DFT results

Calculations on MoSnS₂Se₂ (P3m1) with PBE+D3(BJ) yield an average volume per atom of 20.8 A^3/atom.